Simulation summary

formula & symmetry & method & result \\
\hline
Mg2Tl & I41/amd & r²SCAN & share of sunlight that a flat surface absorbs 16 %; plasmonic quality −ε1/ε2 at 300 nm 3.24; reflectance at 300 nm 83 %; transmittance of daylight through a film 10 nm thick 17 % \\
LiMgGa & P6$_{3}$/mmc & r2SCAN, from the optical spectrum & plasma energy of the free electrons 6.64 eV \\
Sr$_{2}$As & I4/mmm & r²SCAN & theoretical band gap 0.00 eV \\
BaS & P63/mmc & r²SCAN & density-of-states mass of the electrons 1.38 mₑ; electron mass in the lightest direction 0.44 mₑ; electron mass in the heaviest direction 0.74 mₑ; electrons' distance to the next band at their edge 2.18 eV; density-of-states mass of the holes 0.84 mₑ; hole mass in the lightest direction 0.26 mₑ \\